1. reaction Si2H6* → 2 SiH3* on Si-terminated PtSi(011) (axes b < a < c) precovered with 5.1 F per nm², 1.58 nm² cell: rev-vdW-DF2 (remark: this method missed its lab check on clean surfaces' barriers; only an estimate, as no saddle converged) reverse activation barrier from the separately adsorbed products 2.45 eV, energy of the transition state relative to the gas-phase reactant 1.56 eV, energy of the transition state less that on the clean surface, both relative to the gas 1.36 eV
2. amorphous HfO2 on an amorphous Al2O3 substrate, Hf atom (bonded to 5 O at 1.97 to 2.11 Å; 6.0 Å from the defect's centre; 0.8 Å into the amorphous HfO2 from the interface) at interstitial H (charge +1; 1.9 Å into the amorphous Al2O3 from the interface) in a stack: HSE06 ΔSCF (remark: atoms' shifts narrowly missed their lab check; one small model of the interface; the frozen core made Hf's shifts 21% too large in test molecules) core-level Hf 4f binding-energy shift (relative to the mean line inside the amorphous HfO2 without the defect) 0.20 eV
3. amorphous InGaZnO_x (In/Ga/Zn molar ratio 2/3/1), nearest metal to an H on metal at an O vacancy holding two H (charge +2): r2SCAN ΔSCF (remark: not checked against measurements; a learned potential made the glass; some sites include a lasting rearrangement of the glass) scatter (1σ) of the core-level Ga 2p binding-energy shift (over 8 sites where that is Ga) 0.26 eV
4. aqueous cleavage of the Ge-O bond of Ge(OH)3-OSiH3 (a cluster model of SiGe's oxide) by oxalic acid, 3 further explicit waters, etchant at 1 mol/L, associative path: PBE0-D3(BJ)/SMD//B3LYP-D4 (remark: this method missed its lab check; in ωB97M-V/SMD it lies below a neighboring minimum, so is no barrier from that side) Gibbs energy of the fourth transition state relative to the separated reactants (H transfer, 25 °C) 8.8 kJ/mol, Gibbs energy of the sixth transition state relative to the separated reactants (H transfer, 25 °C) 32.4 kJ/mol
5. α-cristobalite SiO2(101) surface with a single-silanol density of 4.9 nm⁻², reaction O-H* + CoCp(CO)2 → O-Co(CO)2* + CpH (first ligand exchange), 1.63 nm² cell: RPBE//r2SCAN+rVV10 (remark: r2SCAN+rVV10 missed its lab check on barriers; a spin crossing wasn't calculated) activation barrier (from the adsorbed state) 2.14 eV, transition-state energy (relative to the separated reactants) 2.18 eV, reverse barrier (from the adsorbed products) 0.63 eV, overall barrier (largest rise from any state to a later one, desorption included) 2.18 eV
6. ordered Mg0.125Zn0.875Se in F-43m, As_Mg defect, an ordered alloy: DD-RSH-CAM zero phonon line (hole capture at charge 0) 2.19 eV, relaxation energy (hole capture at charge 0) 0.88 eV, mean phonon energy (hole capture at charge 0) 13 meV, lower bound on the Huang Rhys factor (hole capture at charge 0) 65.5, classical barrier to nonradiative capture (hole capture at charge 0) 0.49 eV, emission peak if radiative (hole capture at charge 0) 1.31 eV
7. amorphous InGaZnO_x (In/Ga/Zn molar ratio 2/1/3), In atom (bonded to 5 O at 2.10 to 2.28 Å), defect-free, quenched sample 4: r2SCAN with semicore states (remark: such values missed their lab check, which had only other elements; a learned potential made the glass) quadrupole coupling C_Q of ¹¹⁵In 303 MHz
8. Ru in P63/mmc, randomly placed Re atoms on Ru sites, 25.0 per 100 lattice sites: LDA on PBEsol geometries density of states at the Fermi level 0.77 states/(eV atom)
9. decomposition of surface-bound SiHI3 to surface-bound SiI3 and H on Si-terminated ZrSi2(021) (c < a < b): r2SCAN+rVV10//rev-vdW-DF2 (remark: the same calculation in rev-vdW-DF2 missed its lab check; the path may rise further; only an estimate, as no saddle converged) activation barrier from the adsorbed reactant 0.10 eV, energy of the transition state relative to the gas-phase reactant -0.61 eV
10. wurtzite GaN with 4.17% Ca and 4.17% Sn on the cation sublattice, stress-free, one quasi-random Ga44Ca2Sn2N48 cell: r2SCAN+rVV10 (remark: not checked against measurements) lattice constant a 3.214 Å, lattice constant c 5.218 Å
11. aluminum antimonide (AlSb) in F-43m, S_Sb at the Sb core of the 30° Shockley partial dislocation, Burgers vector 1/6⟨112⟩, line along ⟨110⟩, glide plane (111), core structure: glide set, with its core atoms paired along the line, one defect per 17.5 Å of line: HSE06 on r2SCAN geometries (remark: the same calculation in r2SCAN missed its lab check in Si; includes the potential of a charged line, which depends on the cell) binding energy to the dislocation (positive if they attract, Fermi level 0.14 eV above the valence band) 0.27 eV, binding energy to the dislocation (positive if they attract, Fermi level 1.01 eV above the valence band) 1.73 eV
12. amorphous SiOCN with 11 at.% H (Si40O40N18C10H14 model), reaction Si-C + HCl → Si-Cl + H-C of one molecule with one Si-C bond, mean over 3 typical bonds: r2SCAN on r2SCAN+rVV10 geometries (remark: barely checked against measurements; the glass is a bond-switching model; probably about 0.2 eV too low, to judge by coupled cluster on molecules; many such bonds gave no path; at some sites a higher saddle may lie on the way) transition-state energy (relative to the free gas and the empty glass) 1.96 eV, activation barrier (from the molecule's lowest state beside the bond) 2.14 eV